Computed values

Formula; Case; Method; Remark; Quadrupole coupling C_Q of ¹¹⁵In [MHz]; Field-gradient asymmetry η
non-crystalline InGaZnO4; "In atom (neighbours O at 2.09, 2.10, 2.11, 2.11 and 2.18 Å; nearest metal In at 3.05 Å; 2.42 Å from the defect) at an O vacancy (charge +2; the missing O was bonded to 2 In, 1 Ga and 1 Zn; nearest metals Ga at 2.2 Å, Zn at 2.4 Å, In at 2.4 Å, In at 3.0 Å and Zn at 3.4 Å)"; r2SCAN; "such values missed their lab check, which had only other elements; a learned potential made the glass"; 140; 0.60